MgCd2Se2S (Cmc21, no. 36), v_Se center, in the growth that favours it most by r²SCAN+rVV10 with HSE06 band edges => formation energy with Fermi level at valence band top (charge +2) -0.77 eV, formation energy with Fermi level at valence band top (charge 0) 1.60 eV, formation energy with Fermi level at valence band top (charge -1) 4.41 eV, formation energy with Fermi level at valence band top (charge -2) 7.30 eV
(10-1)-oriented ordered Mg0.5Hg0.5S surface (Cm, no. 8), outermost layer S, subsurface MgHgS, from the bulk band edges by r²SCAN => electron affinity 4.86 eV
rutile SnO2 (P42/mnm), Si on Sn's site by HSE06 => zero phonon line (electron capture at charge +1) 2.35 eV, relaxation energy (electron capture at charge +1) 1.27 eV, mean phonon energy (electron capture at charge +1) 58 meV, lower bound on the Huang Rhys factor (electron capture at charge +1) 21.8, classical barrier to nonradiative capture (electron capture at charge +1) 0.23 eV, emission peak if radiative (electron capture at charge +1) 1.08 eV
Si, (Te_Si + Al_Si) complex by HSE06 => binding energy (positive if they attract) (Fermi level at the valence band's top) 1.32 eV, binding energy (positive if they attract) (Fermi level at mid-gap) 1.32 eV, binding energy (positive if they attract) (Fermi level at the conduction band's bottom) 0.86 eV, binding energy (positive if they attract) (between neutral defects) 2.01 eV
(10-1)-oriented CaAsO3 surface (P-1, no. 2), outermost layer As, subsurface O by r²SCAN => outer atoms move out from slab middle (As) 0.00 Å
(001)-oriented modified spinel Mg2SiO4 surface, outermost layer a half-occupied layer of Mg4O4, subsurface 2 O by r²SCAN => surface energy 1.53 J/m²
AlTaO4 (Pbcn), (001) surface, ending in 2 O over AlTa, from the bulk band edges by HSE06 => ionization potential 8.93 eV
BaAl2O(BO3)2 (R32, no. 155), N_O center, site 18f at 0.03 0.57 0.93 by r²SCAN with HSE06 band edges => unpaired electrons (charge +1) 2, unpaired electrons (charge 0) 1, unpaired electrons (charge -1) 0.00
barium silver gold oxide (Ba4AgAuO6) (Cmcm, no. 63), (110) surface, outermost layer Ag, subsurface O and 2 Ba by r²SCAN => outer atoms move out from slab middle (Ag) -0.26 Å
Ba2VS4 (P21/m), (10-1) surface, ending in Ba over S by r²SCAN+rVV10 => moment within spheres of topmost atoms (V) 0.82 μB
zinc-blende GaAs (F-43m), Te on As's site next to a vacancy of As by HSE06 (remark: Te_As–v_As can rearrange into a lower defect) => net spin moment (charge +2) 0 μB
brannerite-type ZnV2O6, Zn_V center by HSE06 => transition level above valence band (+1/0) 0.30 eV, transition level below conduction band (+1/0) 3.52 eV